Calculated properties

When LaAuAl6 in P4/mmm, no. 123 is calculated with r²SCAN, the volume is 20 Å3/atom.